r2SCAN run on TiO₂ (I4₁/amd), anatase structure, uniaxial tension along [100], all other stress components relaxed finished: strain energy (at 1% tensile strain) = 0.9 meV/atom, strain energy (at 2.5% tensile strain) = 5.3 meV/atom